Simulation summary

| formula | system | theory | remark | Bader charge of the reacting Nb atom at the transition state [e] |
|---|---|---|---|---|
| α-cristobalite SiO2(101) with a single-silanol density of 4.9 nm⁻² | reaction O-Nb(OEt)4* + H2O → O-Nb(OH)(OEt)3* + EtOH (co-reactant's ligand exchange; following O-H* + Nb(OEt)5 → O-Nb(OEt)4* + EtOH; the grafted Nb is bonded to one O and one OH of the surface), cell area 1.63 nm² | r2SCAN+rVV10 | charges from the smooth valence density | 2.84 |